C2 Ta1 V1 in No. 123, (110) surface, 6.5 Å thick film by DFT (PBE) => mean distance to the nearest neighbour 2.098 Å, distance between the film's outermost nuclei 4.498 Å, shortest distance between two atoms 1.980 Å
ordered Hf0.5Zr0.5S2 in No. 12, nanosheet, 2 monolayers by PBE+D3(BJ) => mean distance to the nearest neighbour 2.545 Å, height between the outermost atoms 8.688 Å, mean spacing of the layers 5.767 Å
Pb, slab cut parallel to the (0001) plane, approximately 15 Å thick, with Ge on the outermost Pb sites by DFT (PBEsol) => mean distance to the nearest neighbour 3.119 Å, height between the outermost atoms 10.53 Å, distance from a replaced site to the nearest atom of the rest of the film 3.039 Å
Pt1 Si2 Zr1 in No. 26, (010) surface, 20.8 Å thick film by DFT (PBEsol) => mean distance to the nearest neighbour 2.543 Å, distance between the film's outermost nuclei 19.79 Å, shortest distance between two atoms 2.455 Å
Cu1 Pt1 Sn2 in No. 164, (10-10) surface, 7.0 Å thick film by DFT-LDA => mean distance to the nearest neighbour 2.600 Å, distance between the film's outermost nuclei 5.536 Å, shortest distance between two atoms 2.590 Å
ScBC in P63/mmc, (11-20) surface, 5.8 Å film by r2SCAN meta-GGA => mean distance to the nearest neighbour 1.890 Å, distance between the film's outermost nuclei 4.913 Å, shortest distance between two atoms 1.576 Å
orthorhombic-I HfO2 in No. 61, (001) surface, 10.1 Å thick film by DFT (PBEsol) => mean distance to the nearest neighbour 2.029 Å, distance between the film's outermost nuclei 9.266 Å, shortest distance between two atoms 1.942 Å
hcp Co in P63/mmc, (0001) surface, 4.0 Å film by DFT (PBEsol) => mean distance to the nearest neighbour 2.359 Å, distance between the film's outermost nuclei 1.887 Å, shortest distance between two atoms 2.359 Å
4H-Ag, (0001) surface, 16.9 Å thick film by DFT (PBE) => mean distance to the nearest neighbour 2.917 Å, distance between the film's outermost nuclei 14.46 Å, shortest distance between two atoms 2.917 Å
ordered HgS0.4Se0.4Te0.2 in No. 44, (100) surface, 8.7 Å thick film by DFT (PBEsol) => mean distance to the nearest neighbour 2.567 Å, distance between the film's outermost nuclei 7.359 Å, shortest distance between two atoms 2.467 Å
Be3 S2 Te2 Zn1 in No. 160, (11-20) surface, 3.8 Å thick film by DFT (PBE) => mean distance to the nearest neighbour 2.173 Å, distance between the film's outermost nuclei 2.555 Å, shortest distance between two atoms 2.003 Å
α-quartz SiO2, (0001) surface, 9.2 Å thick film by DFT (PBE) => mean distance to the nearest neighbour 1.599 Å, distance between the film's outermost nuclei 8.432 Å, shortest distance between two atoms 1.527 Å
NaLiAl2O4 in C2/m, (010) surface, 7.1 Å film by DFT (PBEsol) => mean distance to the nearest neighbour 1.905 Å, distance between the film's outermost nuclei 6.513 Å, shortest distance between two atoms 1.760 Å
Hf4 N3 in No. 139, (100) surface, 6.7 Å thick film by DFT (PBEsol) => mean distance to the nearest neighbour 2.184 Å, distance between the film's outermost nuclei 4.767 Å, shortest distance between two atoms 2.117 Å
Al1 O3 Sc1 in No. 148, (11-20) surface, 5.1 Å thick film by DFT (PBE) => mean distance to the nearest neighbour 1.877 Å, distance between the film's outermost nuclei 4.298 Å, shortest distance between two atoms 1.780 Å
AlYO3 in P3m1, (11-20) surface, 9.9 Å film by DFT (PBEsol) => mean distance to the nearest neighbour 1.856 Å, distance between the film's outermost nuclei 10.16 Å, shortest distance between two atoms 1.714 Å
Mo1 Nb1 S4 in No. 8, nanosheet, 1-layer by PBE+D3(BJ) => mean distance to the nearest neighbour 2.427 Å, height between the outermost atoms 3.174 Å, lattice constant a 3.231 Å, lattice constant b 11.21 Å
Fe6 Ge4 Li1 in No. 166, (0001) surface, 6.4 Å thick film by DFT (PBEsol) => mean distance to the nearest neighbour 2.462 Å, distance between the film's outermost nuclei 5.112 Å, shortest distance between two atoms 2.430 Å
Ag2NiSn in Pmn21, (100) surface, 4.6 Å film by DFT (PBEsol) => mean distance to the nearest neighbour 2.646 Å, distance between the film's outermost nuclei 2.540 Å, shortest distance between two atoms 2.603 Å
rock-salt CsCl, (001) surface, 7.1 Å thick film by DFT (PBE) => mean distance to the nearest neighbour 3.452 Å, distance between the film's outermost nuclei 3.489 Å, shortest distance between two atoms 3.452 Å
C49 TiSi2 in Cmcm, (001) surface, 5.3 Å film by DFT-LDA => mean distance to the nearest neighbour 2.454 Å, distance between the film's outermost nuclei 3.716 Å, shortest distance between two atoms 2.351 Å
ordered CuIn0.5Al0.5O2 in No. 164, (10-10) surface, 8.0 Å thick film by DFT (PBEsol) => mean distance to the nearest neighbour 1.876 Å, distance between the film's outermost nuclei 7.657 Å, shortest distance between two atoms 1.821 Å
InTe in Fm-3m, (110) surface, 11.1 Å film by DFT (PBE) => mean distance to the nearest neighbour 3.071 Å, distance between the film's outermost nuclei 8.928 Å, shortest distance between two atoms 3.053 Å
Bi1 S2 Tl1 in No. 166, (11-20) surface, 4.1 Å thick film by DFT (PBEsol) => mean distance to the nearest neighbour 2.655 Å, distance between the film's outermost nuclei 2.446 Å, shortest distance between two atoms 2.540 Å
In4GaP4As in Cm, (010) surface, 8.2 Å film by DFT (PBEsol) => mean distance to the nearest neighbour 2.464 Å, distance between the film's outermost nuclei 7.101 Å, shortest distance between two atoms 2.324 Å
Mg1 O6 Sn5 in No. 25, nanosheet, 1-layer by PBE+D3(BJ) => mean distance to the nearest neighbour 2.150 Å, height between the outermost atoms 2.556 Å, lattice constant a 3.725 Å, lattice constant b 11.82 Å
hexagonal GaTe in P63/mmc, sheet, 1 layer by r2SCAN+D3(BJ) => mean distance to the nearest neighbour 2.546 Å, height between the outermost atoms 4.951 Å, lattice constant a 4.067 Å
Br1 Cu2 P1 in No. 160, (11-20) surface, 3.6 Å thick film by DFT (PBE) => mean distance to the nearest neighbour 2.217 Å, distance between the film's outermost nuclei 2.604 Å, shortest distance between two atoms 2.140 Å
C2 Zr3 in No. 167, (0001) surface, 10.7 Å thick film by DFT (PBEsol) => mean distance to the nearest neighbour 2.250 Å, distance between the film's outermost nuclei 7.795 Å, shortest distance between two atoms 2.198 Å
NaBiS2 in Fdd2, (010) surface, 5.8 Å film by DFT (PBEsol) => mean distance to the nearest neighbour 2.606 Å, distance between the film's outermost nuclei 3.279 Å, shortest distance between two atoms 2.514 Å
Hg3ZnSe2Te2 in Cm, (010) surface, 10.9 Å film by DFT (PBEsol) => mean distance to the nearest neighbour 2.573 Å, distance between the film's outermost nuclei 9.433 Å, shortest distance between two atoms 2.388 Å
S3 Sb2 in No. 62, nanosheet, 2 monolayers by PBE+D3(BJ) => mean distance to the nearest neighbour 2.528 Å, height between the outermost atoms 10.46 Å, mean spacing of the layers 5.636 Å